Relaxed structures from a DFT study of the ligand transfer F* + HfCl4 → Cl* + HfFCl3, which hands Cl to a top Zn atom (originally bonded to 4 F and 1 O) on fluorinated wurtzite ZnO(10-10), with 11.9 F per nm²

They can include metastable forms and reference structures, such as a clean host or a free molecule. Learned potentials proposed many of the starting structures, and made any amorphous part.

A slab (Cl4F32HfO48Zn64), relaxed in r2SCAN+rVV10 with the first 72 atoms held:
149
Lattice="12.232 0 0 -5.4269 10.9622 0 0 0 30" pbc="T T F"
F 7.604 2.604 6
F 3.189 5.344 6
F -1.225 8.085 6
F 6.592 10.825 6
F 5.708 0.108 6.566
F 1.293 2.848 6.566
F 9.11 5.589 6.566
F 4.696 8.329 6.566
Zn 0.763 1.065 7.164
Zn 8.58 3.806 7.164
Zn 4.166 6.546 7.164
Zn -0.249 9.287 7.164
Zn 6.806 1.475 7.353
Zn 2.391 4.216 7.353
Zn -2.023 6.957 7.353
Zn 5.794 9.697 7.353
O 2.419 0.333 7.753
O 10.237 3.073 7.753
O 5.822 5.814 7.753
O 1.407 8.554 7.753
F 8.484 0.379 7.923
F 4.069 3.119 7.923
F -0.345 5.86 7.923
F 7.472 8.6 7.923
O 11.643 0.29 8.563
Zn 10.093 1.431 8.645
O 7.228 3.031 8.563
Zn 5.678 4.171 8.645
O 2.813 5.771 8.563
Zn 1.264 6.912 8.645
O -1.601 8.512 8.563
Zn -3.151 9.652 8.645
Zn 3.641 1.34 8.679
Zn -0.774 4.081 8.679
Zn 7.043 6.822 8.679
Zn 2.629 9.562 8.679
F 5.519 0.695 8.988
F 1.105 3.436 8.988
F 8.922 6.176 8.988
F 4.507 8.917 8.988
Zn 12.2 0.006 10.413
Zn 7.785 2.747 10.413
Zn 3.371 5.487 10.413
Zn -1.044 8.228 10.413
O 9.46 1.704 10.505
O 5.045 4.444 10.505
O 0.63 7.185 10.505
O -3.784 9.925 10.505
O 3.331 1.725 10.573
O -1.083 4.466 10.573
O 6.734 7.206 10.573
O 2.319 9.947 10.573
Zn 6.114 0.017 10.766
Zn 1.699 2.757 10.766
Zn -2.716 5.498 10.766
Zn 5.102 8.238 10.766
Zn 9.171 0.023 11.44
Zn 10.832 2.724 11.447
Zn 4.756 2.763 11.44
Zn 0.342 5.504 11.44
Zn 6.417 5.465 11.447
Zn -4.073 8.244 11.44
Zn 2.002 8.205 11.447
Zn -2.412 10.946 11.447
O 0.27 1.677 11.48
O 6.446 1.766 11.519
O 8.087 4.417 11.48
O 2.031 4.507 11.519
O -2.384 7.247 11.519
O 3.673 7.158 11.48
O -0.742 9.898 11.48
O 5.433 9.988 11.519
O 2.473 0.297 13.331
O 8.632 0.358 13.293
Zn 0.798 1.333 13.337
O 4.232 3.162 13.307
O -0.145 5.845 13.337
O 5.88 5.767 13.335
Zn 4.203 6.804 13.343
O 1.469 8.51 13.317
O 7.624 8.576 13.295
Zn -0.179 9.582 13.343
Zn 6.994 1.439 13.384
O 10.311 3.028 13.366
Zn 8.615 4.069 13.359
Zn 2.547 4.172 13.396
Zn -1.817 6.888 13.368
Zn 5.974 9.629 13.373
Zn 3.912 1.393 14.01
Zn 7.349 6.813 14.048
Zn -0.51 4.114 14.112
Zn 2.886 9.597 14.074
O 5.552 0.373 14.199
O 9.007 5.808 14.214
O 4.535 8.569 14.205
O 11.664 0.362 14.334
O 1.126 3.054 14.279
O 2.814 5.854 14.337
O -1.515 8.558 14.305
Zn -3.218 9.541 14.343
Zn 9.953 1.348 14.409
O 7.274 3.085 14.355
Zn 5.598 4.106 14.445
Zn 1.141 6.901 14.432
F 3.444 2.009 15.833
F 6.668 7.276 15.844
F 1.963 9.871 15.829
F -0.993 4.889 15.934
Zn 5.735 0.109 16.126
Zn 1.55 2.643 16.121
Zn 9.315 5.504 16.147
Zn 4.905 8.122 16.069
O -3.85 9.736 16.132
Zn -5.328 10.948 16.104
O 9.224 1.385 16.17
Zn 7.98 2.788 16.247
Zn 3.487 5.576 16.183
Zn -1.026 8.463 16.224
O 5.032 4.458 16.282
O 0.592 7.329 16.326
F 1.839 4.492 16.711
F -2.608 7.341 16.756
F 6.278 1.805 16.932
F 5.392 9.86 16.851
O 8.033 4.496 16.97
O 3.594 7.247 17.033
O -1.002 10.144 17.041
Zn 2.052 8.309 17.245
O 1 1.254 17.254
Zn 0.271 5.69 17.353
Zn 2.753 0.016 17.544
Zn 8.017 8.404 17.5
Zn 9.324 0.174 17.59
Zn 4.689 2.963 17.556
Zn 6.443 5.285 17.622
F -0.363 3.63 18.211
F 6.99 7.032 18.318
F 2.676 9.84 18.278
F 3.54 1.709 18.366
F -1.547 5.847 18.539
Zn 0.069 1.69 18.836
F -3.65 9.765 18.772
F 10.664 0.715 18.858
F 5.514 4.131 18.861
Cl 1.233 5.919 19.413
Cl 9.186 3.448 19.998
Hf -1.022 4.595 19.989
Cl 0.375 2.647 20.843
Cl -1.147 5.78 21.975

A slab (Cl4F32HfO48Zn64), relaxed in r2SCAN+rVV10 with the first 72 atoms held:
149
Lattice="12.232 0 0 -5.4269 10.9622 0 0 0 30" pbc="T T F"
F 7.604 2.604 6
F 3.189 5.344 6
F -1.225 8.085 6
F 6.592 10.825 6
F 5.708 0.108 6.566
F 1.293 2.848 6.566
F 9.11 5.589 6.566
F 4.696 8.329 6.566
Zn 0.763 1.065 7.164
Zn 8.58 3.806 7.164
Zn 4.166 6.546 7.164
Zn -0.249 9.287 7.164
Zn 6.806 1.475 7.353
Zn 2.391 4.216 7.353
Zn -2.023 6.957 7.353
Zn 5.794 9.697 7.353
O 2.419 0.333 7.753
O 10.237 3.073 7.753
O 5.822 5.814 7.753
O 1.407 8.554 7.753
F 8.484 0.379 7.923
F 4.069 3.119 7.923
F -0.345 5.86 7.923
F 7.472 8.6 7.923
O 11.643 0.29 8.563
Zn 10.093 1.431 8.645
O 7.228 3.031 8.563
Zn 5.678 4.171 8.645
O 2.813 5.771 8.563
Zn 1.264 6.912 8.645
O -1.601 8.512 8.563
Zn -3.151 9.652 8.645
Zn 3.641 1.34 8.679
Zn -0.774 4.081 8.679
Zn 7.043 6.822 8.679
Zn 2.629 9.562 8.679
F 5.519 0.695 8.988
F 1.105 3.436 8.988
F 8.922 6.176 8.988
F 4.507 8.917 8.988
Zn 12.2 0.006 10.413
Zn 7.785 2.747 10.413
Zn 3.371 5.487 10.413
Zn -1.044 8.228 10.413
O 9.46 1.704 10.505
O 5.045 4.444 10.505
O 0.63 7.185 10.505
O -3.784 9.925 10.505
O 3.331 1.725 10.573
O -1.083 4.466 10.573
O 6.734 7.206 10.573
O 2.319 9.947 10.573
Zn 6.114 0.017 10.766
Zn 1.699 2.757 10.766
Zn -2.716 5.498 10.766
Zn 5.102 8.238 10.766
Zn 9.171 0.023 11.44
Zn 10.832 2.724 11.447
Zn 4.756 2.763 11.44
Zn 0.342 5.504 11.44
Zn 6.417 5.465 11.447
Zn -4.073 8.244 11.44
Zn 2.002 8.205 11.447
Zn -2.412 10.946 11.447
O 0.27 1.677 11.48
O 6.446 1.766 11.519
O 8.087 4.417 11.48
O 2.031 4.507 11.519
O -2.384 7.247 11.519
O 3.673 7.158 11.48
O -0.742 9.898 11.48
O 5.433 9.988 11.519
O 2.489 0.288 13.341
O 8.634 0.36 13.3
Zn 0.804 1.308 13.327
O 4.24 3.156 13.316
O -0.135 5.841 13.336
O 5.873 5.756 13.336
Zn 4.219 6.826 13.341
O 1.468 8.516 13.32
O 7.619 8.598 13.289
Zn 6.985 1.437 13.392
O 10.304 3.021 13.36
Zn 8.606 4.056 13.354
Zn 2.561 4.18 13.39
Zn -1.807 6.87 13.355
Zn -0.187 9.584 13.353
Zn 5.964 9.647 13.377
Zn 3.914 1.398 14.041
Zn 7.318 6.836 14.012
Zn -0.489 4.092 14.083
Zn 2.881 9.604 14.093
O 5.549 0.367 14.217
O 1.14 3.029 14.227
O 8.974 5.829 14.175
O 4.542 8.584 14.227
O 2.843 5.869 14.313
O -1.529 8.535 14.3
Zn -3.219 9.54 14.345
O 11.679 0.357 14.362
Zn 9.961 1.347 14.422
O 7.268 3.088 14.365
Zn 1.165 6.894 14.42
Zn 5.584 4.103 14.482
F 6.701 7.283 15.838
F 1.959 9.86 15.848
F 3.45 2.039 15.871
F -1.091 4.868 15.85
Zn 1.568 2.667 16.089
Zn 9.229 5.492 16.069
Zn 4.937 8.137 16.09
Zn -5.277 10.943 16.124
Zn 5.728 0.118 16.161
O 9.236 1.385 16.183
Zn 3.475 5.57 16.184
Zn -1.041 8.428 16.199
O -3.814 9.694 16.159
Zn 7.95 2.762 16.26
O 5.013 4.455 16.323
O 0.597 7.332 16.326
F 1.648 4.616 16.374
F 6.25 1.825 16.913
F 5.45 9.863 16.916
O 8.064 4.463 17.019
F -2.48 7.195 16.963
O 3.613 7.247 17.019
O -0.978 10.08 17.037
O 1.002 1.306 17.241
Zn 0.219 5.702 17.248
Zn 2.076 8.307 17.258
Zn 8.059 8.347 17.515
Zn 9.393 0.193 17.614
Zn 6.442 5.241 17.619
Zn -2.639 10.916 17.587
Zn 4.588 2.986 17.676
F 6.991 6.998 18.308
F 2.762 9.834 18.284
F 3.728 1.465 18.417
F 2.747 3.953 18.507
Cl -0.603 4.154 18.695
F -3.639 9.713 18.788
F 10.681 0.91 18.889
Zn 0.127 1.802 18.854
F 5.663 4.031 18.894
F 1.482 6.271 18.879
Hf 1.829 4.73 20.133
Cl 1.361 2.285 20.675
Cl 3.777 5.241 21.227
Cl 0.298 5.499 21.734

A slab (Cl4F32HfO48Zn64), relaxed in r2SCAN+rVV10 with the first 72 atoms held:
149
Lattice="12.232 0 0 -5.4269 10.9622 0 0 0 30" pbc="T T F"
F 7.604 2.604 6
F 3.189 5.344 6
F -1.225 8.085 6
F 6.592 10.825 6
F 5.708 0.108 6.566
F 1.293 2.848 6.566
F 9.11 5.589 6.566
F 4.696 8.329 6.566
Zn 0.763 1.065 7.164
Zn 8.58 3.806 7.164
Zn 4.166 6.546 7.164
Zn -0.249 9.287 7.164
Zn 6.806 1.475 7.353
Zn 2.391 4.216 7.353
Zn -2.023 6.957 7.353
Zn 5.794 9.697 7.353
O 2.419 0.333 7.753
O 10.237 3.073 7.753
O 5.822 5.814 7.753
O 1.407 8.554 7.753
F 8.484 0.379 7.923
F 4.069 3.119 7.923
F -0.345 5.86 7.923
F 7.472 8.6 7.923
O 11.643 0.29 8.563
Zn 10.093 1.431 8.645
O 7.228 3.031 8.563
Zn 5.678 4.171 8.645
O 2.813 5.771 8.563
Zn 1.264 6.912 8.645
O -1.601 8.512 8.563
Zn -3.151 9.652 8.645
Zn 3.641 1.34 8.679
Zn -0.774 4.081 8.679
Zn 7.043 6.822 8.679
Zn 2.629 9.562 8.679
F 5.519 0.695 8.988
F 1.105 3.436 8.988
F 8.922 6.176 8.988
F 4.507 8.917 8.988
Zn 12.2 0.006 10.413
Zn 7.785 2.747 10.413
Zn 3.371 5.487 10.413
Zn -1.044 8.228 10.413
O 9.46 1.704 10.505
O 5.045 4.444 10.505
O 0.63 7.185 10.505
O -3.784 9.925 10.505
O 3.331 1.725 10.573
O -1.083 4.466 10.573
O 6.734 7.206 10.573
O 2.319 9.947 10.573
Zn 6.114 0.017 10.766
Zn 1.699 2.757 10.766
Zn -2.716 5.498 10.766
Zn 5.102 8.238 10.766
Zn 9.171 0.023 11.44
Zn 10.832 2.724 11.447
Zn 4.756 2.763 11.44
Zn 0.342 5.504 11.44
Zn 6.417 5.465 11.447
Zn -4.073 8.244 11.44
Zn 2.002 8.205 11.447
Zn -2.412 10.946 11.447
O 0.27 1.677 11.48
O 6.446 1.766 11.519
O 8.087 4.417 11.48
O 2.031 4.507 11.519
O -2.384 7.247 11.519
O 3.673 7.158 11.48
O -0.742 9.898 11.48
O 5.433 9.988 11.519
O 2.488 0.291 13.344
O 8.63 0.363 13.3
Zn 0.817 1.339 13.333
O 4.238 3.157 13.319
O 5.875 5.75 13.338
O -0.126 5.836 13.334
Zn 4.22 6.817 13.331
O 1.465 8.509 13.322
O 7.615 8.596 13.288
Zn 6.979 1.438 13.394
O 10.307 3.027 13.363
Zn 8.608 4.059 13.357
Zn 2.549 4.174 13.402
Zn -1.801 6.852 13.351
Zn -0.181 9.585 13.352
Zn 5.962 9.646 13.366
Zn 7.316 6.833 14.009
Zn 3.908 1.407 14.058
Zn -0.483 4.09 14.101
Zn 2.877 9.602 14.081
O 5.543 0.367 14.222
O 8.967 5.834 14.177
O 4.539 8.583 14.205
O 11.669 0.367 14.32
O 1.143 3.03 14.282
O 2.848 5.874 14.304
O -1.52 8.521 14.291
Zn -3.202 9.525 14.308
Zn 9.95 1.356 14.423
O 7.278 3.083 14.373
Zn 1.163 6.886 14.435
Zn 5.59 4.096 14.487
F -1.109 4.941 15.819
F 6.706 7.295 15.843
F 1.96 9.85 15.84
F 3.438 2.038 15.889
Zn -5.246 10.961 16.038
Zn 9.221 5.518 16.082
Zn 4.918 8.131 16.058
O -3.785 9.683 16.138
Zn 5.753 0.109 16.167
O 9.245 1.373 16.198
Zn 1.557 2.754 16.202
Zn 3.486 5.569 16.174
Zn -1.052 8.407 16.193
Zn 7.967 2.762 16.274
O 5.02 4.454 16.326
F 1.643 4.694 16.328
O 0.593 7.338 16.35
F 6.263 1.821 16.909
F 5.511 9.84 16.851
O 8.055 4.473 17.015
F -2.53 7.237 16.988
O 3.624 7.242 17.02
O -0.982 10.069 17.014
O 1.083 1.243 17.186
Zn 0.197 5.716 17.288
Zn 2.085 8.3 17.259
Zn 2.813 0.03 17.401
Zn 7.966 8.398 17.463
Zn 9.462 0.173 17.613
Zn 6.439 5.255 17.623
Zn 4.597 2.973 17.691
F 7 7.034 18.325
F 2.794 9.826 18.263
F 3.811 1.396 18.419
F 2.694 3.777 18.389
Cl -0.502 4.015 18.556
F -4.042 10.033 18.759
F 10.813 0.623 18.922
F 5.657 4.047 18.895
F 1.533 6.16 18.882
Zn 0.466 0.914 18.986
Hf 1.725 4.517 20.04
Cl 1.359 2.064 20.681
Cl 3.68 4.942 21.18
Cl 0.227 5.29 21.667

A slab (Cl4F32HfO48Zn64), relaxed in r2SCAN+rVV10 with the first 72 atoms held:
149
Lattice="12.232 0 0 -5.4269 10.9622 0 0 0 30" pbc="T T F"
F 7.604 2.604 6
F 3.189 5.344 6
F -1.225 8.085 6
F 6.592 10.825 6
F 5.708 0.108 6.566
F 1.293 2.848 6.566
F 9.11 5.589 6.566
F 4.696 8.329 6.566
Zn 0.763 1.065 7.164
Zn 8.58 3.806 7.164
Zn 4.166 6.546 7.164
Zn -0.249 9.287 7.164
Zn 6.806 1.475 7.353
Zn 2.391 4.216 7.353
Zn -2.023 6.957 7.353
Zn 5.794 9.697 7.353
O 2.419 0.333 7.753
O 10.237 3.073 7.753
O 5.822 5.814 7.753
O 1.407 8.554 7.753
F 8.484 0.379 7.923
F 4.069 3.119 7.923
F -0.345 5.86 7.923
F 7.472 8.6 7.923
O 11.643 0.29 8.563
Zn 10.093 1.431 8.645
O 7.228 3.031 8.563
Zn 5.678 4.171 8.645
O 2.813 5.771 8.563
Zn 1.264 6.912 8.645
O -1.601 8.512 8.563
Zn -3.151 9.652 8.645
Zn 3.641 1.34 8.679
Zn -0.774 4.081 8.679
Zn 7.043 6.822 8.679
Zn 2.629 9.562 8.679
F 5.519 0.695 8.988
F 1.105 3.436 8.988
F 8.922 6.176 8.988
F 4.507 8.917 8.988
Zn 12.2 0.006 10.413
Zn 7.785 2.747 10.413
Zn 3.371 5.487 10.413
Zn -1.044 8.228 10.413
O 9.46 1.704 10.505
O 5.045 4.444 10.505
O 0.63 7.185 10.505
O -3.784 9.925 10.505
O 3.331 1.725 10.573
O -1.083 4.466 10.573
O 6.734 7.206 10.573
O 2.319 9.947 10.573
Zn 6.114 0.017 10.766
Zn 1.699 2.757 10.766
Zn -2.716 5.498 10.766
Zn 5.102 8.238 10.766
Zn 9.171 0.023 11.44
Zn 10.832 2.724 11.447
Zn 4.756 2.763 11.44
Zn 0.342 5.504 11.44
Zn 6.417 5.465 11.447
Zn -4.073 8.244 11.44
Zn 2.002 8.205 11.447
Zn -2.412 10.946 11.447
O 0.27 1.677 11.48
O 6.446 1.766 11.519
O 8.087 4.417 11.48
O 2.031 4.507 11.519
O -2.384 7.247 11.519
O 3.673 7.158 11.48
O -0.742 9.898 11.48
O 5.433 9.988 11.519
O 8.652 0.397 13.311
Zn 0.818 1.312 13.339
O 10.286 3.016 13.324
O 4.241 3.112 13.317
Zn 8.595 4.023 13.31
O -0.19 5.843 13.307
O 5.88 5.792 13.305
Zn 4.217 6.845 13.35
O 1.483 8.515 13.346
O 7.628 8.594 13.283
Zn -0.195 9.547 13.342
O 2.505 0.291 13.369
Zn 6.961 1.389 13.372
Zn 2.574 4.157 13.381
Zn -1.837 6.928 13.388
Zn 6 9.68 13.394
Zn -0.485 4.084 14.024
Zn 3.9 1.392 14.137
O 8.915 5.808 14.088
Zn 7.271 6.895 14.114
Zn 2.93 9.588 14.061
O 1.159 3.047 14.249
O 4.582 8.589 14.209
O 5.535 0.328 14.28
O 7.191 3.091 14.309
O 2.884 5.816 14.323
O 11.701 0.389 14.395
Zn 9.995 1.37 14.433
Zn 5.525 4.183 14.396
Zn 1.183 6.818 14.411
O -1.53 8.598 14.374
Zn -3.253 9.55 14.414
F 2.412 10.285 15.836
F 3.464 2.228 15.925
F -1.158 4.363 15.854
Zn 9.298 5.31 15.884
F 6.456 7.096 15.899
Zn 1.505 2.75 16.123
Zn 7.765 2.689 16.101
Zn 4.828 8.252 16.141
O -4.087 9.524 16.105
Zn 0.504 10.845 16.101
Zn 3.495 5.693 16.226
O 0.48 7.008 16.171
Zn -5.289 10.958 16.221
O 9.429 1.711 16.262
O 5.131 4.603 16.273
Zn -0.998 8.233 16.258
F -2.614 7.095 16.477
F 1.816 4.582 16.741
F 5.232 10.056 16.842
F 6.152 1.722 16.855
O 3.39 7.413 16.949
O 8.393 4.223 17.101
O 0.678 1.533 17.311
O 0.046 9.523 17.329
Zn 4.716 3.083 17.462
Zn 6.691 5.219 17.517
Zn 9.155 0.25 17.568
Zn 0.259 5.683 17.551
Zn 1.773 8.273 17.565
Zn -3.961 8.354 17.594
F 3.121 0.3 17.736
Zn 10.041 3.116 17.704
F -0.858 4.36 18.343
F 7.347 6.816 18.303
F 2.653 9.914 18.39
F -2.193 8.421 18.489
F 6.032 3.841 18.689
F 9.773 1.6 18.843
F 0.958 6.969 18.807
Zn -1.085 9.963 18.789
Hf 1.635 1.025 18.974
Cl 3.064 3.121 18.995
Cl 7.263 9.857 19.23
Cl 3.576 0.049 20.569
Cl 0.438 2.035 20.7

A slab (Cl4F32HfO48Zn64), relaxed in r2SCAN+rVV10 with the first 72 atoms held:
149
Lattice="12.232 0 0 -5.4269 10.9622 0 0 0 30" pbc="T T F"
F 7.604 2.604 6
F 3.189 5.344 6
F -1.225 8.085 6
F 6.592 10.825 6
F 5.708 0.108 6.566
F 1.293 2.848 6.566
F 9.11 5.589 6.566
F 4.696 8.329 6.566
Zn 0.763 1.065 7.164
Zn 8.58 3.806 7.164
Zn 4.166 6.546 7.164
Zn -0.249 9.287 7.164
Zn 6.806 1.475 7.353
Zn 2.391 4.216 7.353
Zn -2.023 6.957 7.353
Zn 5.794 9.697 7.353
O 2.419 0.333 7.753
O 10.237 3.073 7.753
O 5.822 5.814 7.753
O 1.407 8.554 7.753
F 8.484 0.379 7.923
F 4.069 3.119 7.923
F -0.345 5.86 7.923
F 7.472 8.6 7.923
O 11.643 0.29 8.563
Zn 10.093 1.431 8.645
O 7.228 3.031 8.563
Zn 5.678 4.171 8.645
O 2.813 5.771 8.563
Zn 1.264 6.912 8.645
O -1.601 8.512 8.563
Zn -3.151 9.652 8.645
Zn 3.641 1.34 8.679
Zn -0.774 4.081 8.679
Zn 7.043 6.822 8.679
Zn 2.629 9.562 8.679
F 5.519 0.695 8.988
F 1.105 3.436 8.988
F 8.922 6.176 8.988
F 4.507 8.917 8.988
Zn 12.2 0.006 10.413
Zn 7.785 2.747 10.413
Zn 3.371 5.487 10.413
Zn -1.044 8.228 10.413
O 9.46 1.704 10.505
O 5.045 4.444 10.505
O 0.63 7.185 10.505
O -3.784 9.925 10.505
O 3.331 1.725 10.573
O -1.083 4.466 10.573
O 6.734 7.206 10.573
O 2.319 9.947 10.573
Zn 6.114 0.017 10.766
Zn 1.699 2.757 10.766
Zn -2.716 5.498 10.766
Zn 5.102 8.238 10.766
Zn 9.171 0.023 11.44
Zn 10.832 2.724 11.447
Zn 4.756 2.763 11.44
Zn 0.342 5.504 11.44
Zn 6.417 5.465 11.447
Zn -4.073 8.244 11.44
Zn 2.002 8.205 11.447
Zn -2.412 10.946 11.447
O 0.27 1.677 11.48
O 6.446 1.766 11.519
O 8.087 4.417 11.48
O 2.031 4.507 11.519
O -2.384 7.247 11.519
O 3.673 7.158 11.48
O -0.742 9.898 11.48
O 5.433 9.988 11.519
O 2.464 0.259 13.331
O 8.678 0.415 13.319
Zn 0.791 1.315 13.349
O 4.246 3.099 13.33
Zn 8.664 4.048 13.333
O 5.818 5.731 13.273
O -0.16 5.843 13.338
O 1.488 8.537 13.337
O 7.606 8.638 13.301
Zn -0.193 9.569 13.338
Zn 7.008 1.46 13.396
O 10.358 3.062 13.375
Zn 2.557 4.131 13.372
Zn 4.174 6.816 13.36
Zn -1.812 6.887 13.362
Zn 5.92 9.655 13.394
Zn 7.26 6.854 13.849
Zn 3.889 1.341 14.042
O 8.904 5.857 14.117
Zn 2.914 9.621 14.071
O 5.573 0.364 14.192
O 1.183 3.011 14.226
Zn -0.431 4.115 14.194
O 11.662 0.347 14.346
O 2.844 5.802 14.321
O 4.529 8.545 14.256
O -1.596 8.586 14.269
O 7.318 3.125 14.414
Zn 5.591 4.107 14.387
Zn 1.178 6.862 14.418
Zn -3.286 9.582 14.435
Zn 9.997 1.403 14.459
F 6.546 6.96 15.672
F 2.308 10.351 15.84
F 3.303 1.725 15.906
F -1.387 4.852 15.896
Zn 9.03 5.665 16.002
Zn 5.851 0.049 16.101
F 1.089 4.804 16.097
Zn -0.992 8.478 16.121
Zn 0.124 0.043 16.174
Zn 1.536 2.813 16.198
O 5.045 4.413 16.236
Zn 3.261 5.376 16.211
O 0.576 7.384 16.205
Zn 4.859 8.129 16.164
O 9.406 1.708 16.309
Zn 7.886 2.91 16.317
O -3.806 9.816 16.306
F 5.222 9.972 16.695
F 6.242 1.849 16.834
F -2.55 7.324 16.828
O 0.304 1.706 17.036
O 3.652 7.028 17.059
O -0.812 10.062 17.067
O 7.911 4.736 17.203
Zn 6.062 5.72 17.289
Zn -0.093 5.819 17.28
Zn 8.998 0.04 17.445
Zn 4.535 2.885 17.385
F 2.774 3.829 17.479
Zn 1.994 7.841 17.602
Zn -2.423 10.874 17.643
Zn 10.837 2.185 17.661
Zn -4.107 8.477 17.793
F 6.377 7.613 17.941
F 2.521 9.593 18.235
F 3.816 1.493 18.452
F 8.179 2.572 18.635
F 0.927 6.599 18.698
F 10.175 0.763 18.781
Cl -1.391 4.256 18.762
F -3.469 9.887 18.926
Hf 8.235 4.415 19.292
Cl 5.746 4.569 19.387
Cl 8.7 6.801 19.597
Cl 8.542 3.828 21.52

A slab (Cl4F32HfO48Zn64), relaxed in r2SCAN+rVV10 with the first 72 atoms held:
149
Lattice="12.232 0 0 -5.4269 10.9622 0 0 0 30" pbc="T T F"
F 7.604 2.604 6
F 3.189 5.344 6
F -1.225 8.085 6
F 6.592 10.825 6
F 5.708 0.108 6.566
F 1.293 2.848 6.566
F 9.11 5.589 6.566
F 4.696 8.329 6.566
Zn 0.763 1.065 7.164
Zn 8.58 3.806 7.164
Zn 4.166 6.546 7.164
Zn -0.249 9.287 7.164
Zn 6.806 1.475 7.353
Zn 2.391 4.216 7.353
Zn -2.023 6.957 7.353
Zn 5.794 9.697 7.353
O 2.419 0.333 7.753
O 10.237 3.073 7.753
O 5.822 5.814 7.753
O 1.407 8.554 7.753
F 8.484 0.379 7.923
F 4.069 3.119 7.923
F -0.345 5.86 7.923
F 7.472 8.6 7.923
O 11.643 0.29 8.563
Zn 10.093 1.431 8.645
O 7.228 3.031 8.563
Zn 5.678 4.171 8.645
O 2.813 5.771 8.563
Zn 1.264 6.912 8.645
O -1.601 8.512 8.563
Zn -3.151 9.652 8.645
Zn 3.641 1.34 8.679
Zn -0.774 4.081 8.679
Zn 7.043 6.822 8.679
Zn 2.629 9.562 8.679
F 5.519 0.695 8.988
F 1.105 3.436 8.988
F 8.922 6.176 8.988
F 4.507 8.917 8.988
Zn 12.2 0.006 10.413
Zn 7.785 2.747 10.413
Zn 3.371 5.487 10.413
Zn -1.044 8.228 10.413
O 9.46 1.704 10.505
O 5.045 4.444 10.505
O 0.63 7.185 10.505
O -3.784 9.925 10.505
O 3.331 1.725 10.573
O -1.083 4.466 10.573
O 6.734 7.206 10.573
O 2.319 9.947 10.573
Zn 6.114 0.017 10.766
Zn 1.699 2.757 10.766
Zn -2.716 5.498 10.766
Zn 5.102 8.238 10.766
Zn 9.171 0.023 11.44
Zn 10.832 2.724 11.447
Zn 4.756 2.763 11.44
Zn 0.342 5.504 11.44
Zn 6.417 5.465 11.447
Zn -4.073 8.244 11.44
Zn 2.002 8.205 11.447
Zn -2.412 10.946 11.447
O 0.27 1.677 11.48
O 6.446 1.766 11.519
O 8.087 4.417 11.48
O 2.031 4.507 11.519
O -2.384 7.247 11.519
O 3.673 7.158 11.48
O -0.742 9.898 11.48
O 5.433 9.988 11.519
O 2.462 0.28 13.305
O 8.638 0.358 13.293
Zn 0.808 1.336 13.347
O 4.201 3.093 13.283
O -0.175 5.87 13.314
O 1.466 8.546 13.309
O 7.633 8.573 13.316
Zn -0.196 9.601 13.346
Zn 6.999 1.437 13.383
O 10.296 3.026 13.354
Zn 8.607 4.076 13.354
Zn 2.577 4.178 13.392
O 5.881 5.756 13.366
Zn 4.208 6.81 13.353
Zn -1.844 6.914 13.373
Zn 5.985 9.64 13.38
Zn -0.495 4.107 14.039
Zn 3.876 1.375 14.071
Zn 7.306 6.836 14.121
Zn 2.925 9.583 14.06
O 5.554 0.386 14.23
O 1.146 3.081 14.248
O 8.979 5.824 14.22
O 4.57 8.559 14.24
O 2.814 5.86 14.331
O -1.561 8.593 14.306
O 11.695 0.348 14.363
Zn 9.985 1.338 14.406
O 7.259 3.101 14.355
Zn 5.551 4.064 14.424
Zn 1.16 6.899 14.362
Zn -3.269 9.595 14.387
F 2.078 9.875 15.845
F 3.04 1.486 15.864
F -0.986 4.817 15.853
F 6.783 7.462 15.942
Zn 5.847 0.092 16.125
O 9.185 1.394 16.131
Zn 1.492 2.724 16.122
O 4.57 4.05 16.064
Zn 9.32 5.485 16.104
Zn 4.951 8.143 16.128
Zn 0.095 0.077 16.208
Zn 7.951 2.807 16.221
Zn 3.497 5.558 16.211
O 0.615 7.332 16.23
Zn -0.986 8.471 16.17
O -3.78 9.89 16.231
F -2.487 7.279 16.838
F 1.732 4.526 16.913
F 5.366 9.914 16.943
F 6.334 1.778 17.009
O 8.083 4.485 17.022
O 3.59 7.237 17.007
O -0.784 10.062 17.12
O 0.36 1.687 17.193
Zn 0.215 5.754 17.259
Zn 2.024 8.271 17.267
Zn 9.173 0.143 17.517
Zn -2.431 10.956 17.542
Zn 4.792 3.01 17.613
Zn -4.031 8.491 17.585
F 3.592 1.729 18.338
F -1.354 5.007 18.292
F 2.625 9.79 18.315
F 7.316 7.103 18.528
Zn 7.309 5.168 18.586
Zn -0.575 2.126 18.707
F -3.504 9.925 18.803
F 10.119 1.052 18.947
F 5.705 4.16 18.871
Cl 0.874 6.612 19.36
F -2.177 7.346 19.624
Hf -1.41 5.733 20.227
Cl -0.236 3.37 20.494
Cl 8.614 4.682 20.491
Cl -0.883 6.167 22.444
